{"formula": "ZrSiO4", "sg": "F-43m", "xc": "GW (G0W0@PBE)", "computed smallest direct gap [eV]": 6.861}
{"formula": "ordered TiSe1.5S0.5", "case": "2D sheet", "xc": "HSE06", "computed smallest direct gap [eV]": 1.416}